Within r2SCAN meta-GGA, HfFeAl (space group Cmcm, no. 63) is found to have a root mean square Fermi velocity of 2.52 10⁵ m/s, a ħω_p,a of 1.95 eV, an unscreened plasma frequency along b of 1.76 eV and a c-axis plasma frequency of 2.30 eV.
Within r2SCAN meta-GGA, ScV<sub>2</sub>Al<sub>20</sub> (space group Fd-3m, no. 227) is found to have a root mean square Fermi velocity of 3.71 10⁵ m/s, a ħω_p,a of 2.61 eV, an unscreened plasma frequency along b of 2.61 eV and a c-axis plasma frequency of 2.61 eV.